Q: What does PBEsol give for a (10-10) slab of ZrY2N3 (P-3m1, #164) (5.8 Å thick)?
A: The calculated band gap is 0.00 eV.

Task: estimate the PBEsol result for Mg2Ir3Zn6 (C2/m) (remark: without LO-TO splitting).
Answer: highest zone-center phonon frequency 318 cm⁻¹

Q: What does PBEsol give for the (001) surface of UTcC2 (Pnma) (11.0 Å film)?
A: The density of states within about 0.2 eV of the Fermi level is 1.381 states/eV per atom.

Q: What does HSE06 give for K substituting for Rb in Rb2LiAlH6 (Fm-3m) (1 in 8)?
A: The substitution energy is -0.14 eV.

Q: What does PBEsol give for the point defect Sr(Y) (site 2 of 2) in YPS (Pnma, #62) (substitution level 1/16) (remark: doubtful: the cell isn't fully relaxed)?
A: The net spin moment of the cell is 0.000 μB and the largest spin moment on one atom is 0.000 μB.

Q: What does PET-MAD-S 1.6 (machine-learned potential) give for a (10-10) slab of Ca6Ba (R-3, #148) (4.7 Å thick)?
A: The surface energy is 0.50 J/m².

Task: estimate the HSE06 result for a (010) slab of HfSc4N5 (Immm, #71) (6.7 Å thick).
Answer: calculated band gap 0.00 eV

Task: estimate the LDA result for Pd substituting for Zr in BaZrO3 (I4/mcm) (1 in 6).
Answer: calculated gap between filled and empty levels 0.973 eV